solid Ni(C13H15)2 (C13H15 has SMILES CC(C)(C)[c-]1ccc2ccccc21) (P-1 molecular crystal with 2 formula units in the primitive unit cell) was studied in rev-vdW-DF2 (remark: the crystal's structure is less sure, from a coarse mesh), where its mean bond length ⟨d(Ni–C)⟩ equals 2.052 Å, its shortest non-bonded C...H distance between molecules equals 2.58 Å, its shortest intermolecular d(C···C) equals 3.26 Å, its shortest intermolecular d(H···H) equals 2.17 Å and its shortest non-bonded Ni...C distance between molecules equals 4.37 Å.